DFT results

In4Ga2Sb3As3 (P-4m2) / DFT-r2SCAN / elastic stiffness coefficient c44: 35.24 GPa / polycrystalline Poisson's ratio ν (Hill average): 0.276 / Vickers hardness predicted by an empirical model: 4.183 GPa / aggregate compressional wave velocity V_P: 4.021 km/s / S-wave velocity of the polycrystalline material: 2.238 km/s / Θ_D (elastic): 239.5 K
rhombohedral Sc-Rh-Ni-Ga compound Sc₄RhNi₂Ga (R-3m) / MACE-MPA-0 (machine-learned potential) / elastic stiffness coefficient c44: 45.18 GPa / polycrystalline Poisson's ratio ν (Hill average): 0.303 / aggregate compressional wave velocity V_P: 5.323 km/s / S-wave velocity of the polycrystalline material: 2.831 km/s / Θ_D (elastic): 366.7 K
rhombohedral Pt-Co-Cu-Al compound PtCo₂CuAl₄ (R-3m) / PET-OMat-S (machine-learned potential) / elastic stiffness coefficient c44: 47.54 GPa / polycrystalline Poisson's ratio ν (Hill average): 0.335 / aggregate compressional wave velocity V_P: 5.449 km/s / S-wave velocity of the polycrystalline material: 2.712 km/s / Θ_D (elastic): 387.4 K
Na2Zn2AsP (P-4m2) / optB88-vdW / elastic stiffness coefficient c44: 11.98 GPa / polycrystalline Poisson's ratio ν (Hill average): 0.332 / aggregate compressional wave velocity V_P: 4.616 km/s / S-wave velocity of the polycrystalline material: 2.317 km/s / Θ_D (elastic): 284.9 K
tetragonal W-Rh compound W₅Rh (P4/mmm) / SevenNet-0 (machine-learned potential) / elastic stiffness coefficient c44: 50.43 GPa / polycrystalline Poisson's ratio ν (Hill average): 0.441 / aggregate compressional wave velocity V_P: 4.704 km/s / S-wave velocity of the polycrystalline material: 1.528 km/s / Θ_D (elastic): 205.8 K
tetragonal barium ruthenium mercury nitride Ba₂RuHgN (P4/mmm) / SevenNet-0 (machine-learned potential) / elastic stiffness coefficient c44: 10.88 GPa / polycrystalline Poisson's ratio ν (Hill average): 0.333 / aggregate compressional wave velocity V_P: 3.185 km/s / S-wave velocity of the polycrystalline material: 1.593 km/s / Θ_D (elastic): 174.3 K
trigonal magnesium zinc selenide MgZn₅Se₆ (P3m1) / MACE-MPA-0 (machine-learned potential) / elastic stiffness coefficient c44: 20.13 GPa / polycrystalline Poisson's ratio ν (Hill average): 0.310 / aggregate compressional wave velocity V_P: 4.311 km/s / S-wave velocity of the polycrystalline material: 2.261 km/s / Θ_D (elastic): 259.9 K
tetragonal samarium titanium aluminum nitride SmTi₂AlN (P4/mmm) / PET-OMat-S (machine-learned potential) / elastic stiffness coefficient c44: 42.21 GPa / polycrystalline Poisson's ratio ν (Hill average): 0.281 / aggregate compressional wave velocity V_P: 5.952 km/s / S-wave velocity of the polycrystalline material: 3.284 km/s / Θ_D (elastic): 421.9 K
tetragonal Hf-Cr-Ir compound Hf₂CrIr (P4/mmm) / SevenNet-0 (machine-learned potential) / elastic stiffness coefficient c44: 40.90 GPa / polycrystalline Poisson's ratio ν (Hill average): 0.403 / aggregate compressional wave velocity V_P: 3.954 km/s / S-wave velocity of the polycrystalline material: 1.595 km/s / Θ_D (elastic): 209.3 K
tetragonal Fe-Co-Pt-Ni compound Fe₂CoPt₂Ni (P4mm) / MACE-MPA-0 (machine-learned potential) / elastic stiffness coefficient c44: 122.7 GPa / polycrystalline Poisson's ratio ν (Hill average): 0.306 / aggregate compressional wave velocity V_P: 5.141 km/s / S-wave velocity of the polycrystalline material: 2.717 km/s / Θ_D (elastic): 382.7 K
rhombohedral cadmium manganese telluride Cd₆MnTe₇ (R3m) / MACE-MPA-0 (machine-learned potential) / elastic stiffness coefficient c44: 10.19 GPa / polycrystalline Poisson's ratio ν (Hill average): 0.345 / aggregate compressional wave velocity V_P: 3.118 km/s / S-wave velocity of the polycrystalline material: 1.518 km/s / Θ_D (elastic): 153.4 K
rhombohedral iron antimonide Fe₂Sb₃ (R-3c) / rVV10 (remark: doubtful) / elastic stiffness coefficient c44: 82.65 GPa / orbital part of the moment on the most strongly magnetic element: 0.048 μB / polycrystalline Poisson's ratio ν (Hill average): 0.300 / aggregate compressional wave velocity V_P: 4.351 km/s / S-wave velocity of the polycrystalline material: 2.325 km/s / Θ_D (elastic): 283.7 K
tetragonal Fe-Ir-Ga-Sn compound Fe₄Ir₂GaSn (P-4m2) / PET-OMat-S (machine-learned potential) / elastic stiffness coefficient c44: 100.9 GPa / polycrystalline Poisson's ratio ν (Hill average): 0.360 / aggregate compressional wave velocity V_P: 4.589 km/s / S-wave velocity of the polycrystalline material: 2.148 km/s / Θ_D (elastic): 299.7 K
RuNiAl2 (P4/mmm) / MACE-MPA-0 (machine-learned potential) / elastic stiffness coefficient c44: 100.7 GPa / polycrystalline Poisson's ratio ν (Hill average): 0.257 / aggregate compressional wave velocity V_P: 6.736 km/s / S-wave velocity of the polycrystalline material: 3.854 km/s / Θ_D (elastic): 543.5 K
tetragonal strontium copper zinc arsenide SrCuZnAs₂ (I-4m2) / PET-MAD-S 1.6 (machine-learned potential) / elastic stiffness coefficient c44: 19.22 GPa / polycrystalline Poisson's ratio ν (Hill average): 0.347 / aggregate compressional wave velocity V_P: 3.838 km/s / S-wave velocity of the polycrystalline material: 1.859 km/s / Θ_D (elastic): 227.3 K
trigonal Ta-Mo-Co-Al compound TaMoCo₈Al₂ (P3m1) / SevenNet-l3i5 (machine-learned potential) / elastic stiffness coefficient c44: 38.17 GPa / polycrystalline Poisson's ratio ν (Hill average): 0.367 / aggregate compressional wave velocity V_P: 5.554 km/s / S-wave velocity of the polycrystalline material: 2.542 km/s / Θ_D (elastic): 370.3 K